{"compound": "bare Cu(111)", "system": "ordered monolayer of the phosphonic acid C8H19O3P (R-PO(OH)2 → RPO3* + H2, R = octyl), 4.55 molecules per nm², 1 per cell", "method": "BEEF-vdW on rev-vdW-DF2 geometries", "remark": "not checked against measurements", "reaction energy per molecule (from the uncoated surface and the gas, negative if favourable) [eV]": -0.70, "work function of the uncoated surface [eV]": 4.98}